First-principles data

[rMGGAC] KCoBr3 (P63/mmc), no spin: calculated E_gap = 0.0 eV
[HSEsol] Zr3S2Se2Te2 (#164), +1% equibiaxial strain in (0001): calculated E_gap = 0.2 eV
[DFT-PBEsol] Ti3Ni3PtP4 (Cm): calculated E_gap = 0.6 eV
[r2SCAN+D3(BJ)] BiSe2 (P-1), at 3 GPa: calculated E_gap = 0.6 eV